Computed values

Task: estimate the PBEsol result for MgZnPI (P3m1) (-0.8% biaxial strain in the (0001) plane).
Answer: lattice constant a 4.241 Å, cell parameter along the c axis 7.058 Å, ρ_calc 3.740 g/cm^3, mean nearest-neighbour (NN) spacing 2.434 Å, shortest center-to-vertex distance in the Zn coordination polyhedron 2.222 Å and maximum distance from Zn to its first-shell neighbors 2.222 Å

Task: estimate the SevenNet-l3i5 (machine-learned potential) result for LiScTaS4 (P2/m).
Answer: lowest zone-center optical phonon frequency (negative if imaginary) 65.78 cm^-1

Task: estimate the PBE result for cubic perovskite BaNbO3 (Pm-3m) (+0.75% uniaxial strain along [110]).
Answer: ρ_calc 6.581 g/cm^3, mean nearest-neighbour (NN) spacing 2.230 Å, shortest center-to-vertex distance in the O coordination polyhedron 2.057 Å, maximum distance from O to its first-shell neighbors 2.065 Å and avg. transverse strain εT -0.213 %

Q: What does PET-OMat-S (machine-learned potential) give for ordered CsCuBr2.5I0.5 (Fmm2)?
A: The formation energy per atom is -1.03 eV atom⁻¹.

Q: What does SevenNet-l3i5 (machine-learned potential) give for FeCoB2 (P2_1/m)?
A: The formation energy per atom is -0.40 eV atom⁻¹.

Q: What does rVV10 give for CdSnO2 (P4mm)?
A: The volume per atom is 18.2 Å3/atom.

Q: What does PBEsol give for ZnS (P63mc) (-0.8% biaxial strain in the (11-20) plane)?
A: The relative change in the (11-20) interplanar spacing is 0.705 %.

Q: What does PBEsol give for Nb2SiC (P4/mmm) (-2% biaxial strain in the (001) plane)?
A: The N(E) within ~0.2 eV of EF is 0.507 states/eV per atom, the mean Fermi speed is 5.847 10⁵ m/s, the energy relative to the unstrained structure is 19.88 meV per atom and the mean biaxial stress (tension positive) is -12.10 GPa.